Simulation summary

[r2SCAN molecular dynamics] single-layer MoS₂ loaded with 2.9 nm⁻² of added F, recoil ejection of MoF3S from the surface, kick along the outward normal to the group MoF3S as a whole, which has 1 Mo-S bond to the surface and whose Mo lies 1.57 Å below the highest atom, 1.40 nm² cell at 0 K, one trajectory after a recoil of 2.295 eV: MoF₃S center-of-mass kinetic energy along the surface normal at 37.46 fs = 1.57 eV, MoF₃S center-of-mass kinetic energy along the surface normal at 83.23 fs = 0.73 eV, MoF₃S center-of-mass kinetic energy along the surface normal at 158.42 fs = 0.24 eV